DFT results

crystal, system, functional, remark, (0/-1) charge transition level above the VBM of Si₀.₇₅Ge₀.₂₅ [eV]
a Si vacancy with added H near the interface of SiO2 on Si0.75Ge0.25(001) strained to Si, 3.5 Å into the Si0.75Ge0.25 from interface 1, HISS, one site in one model; a nearby site is lower; the defect moves or rebonds away from this site; the same calculation in HSE06 missed its lab check, 0.64